CdCaSi2O6 (C2/c) by SevenNet-0 (machine-learned potential) (remark: without LO-TO splitting) -> maximum zone-center phonon frequency (no LO-TO splitting) 1021 cm⁻¹
GaMnGe (P4/nmm), (100)-plane biaxial strain: +1%, cell clamped out of plane by GGA-PBE -> density of electronic states g(E) within roughly 0.2 eV on either side of the Fermi level 0.548 states/eV per atom, maximum spin magnetic moment on a single atom 2.118 μ_B, strain energy 1.137 meV/atom, average in-plane stress (σxx + σyy)/2 (tensile > 0) 1.827 GPa; vs lab value: unstrained GaMnGe (Cu2Sb type, P4/nmm): ordered moment 1.66 μB (for Mn, M(I) site)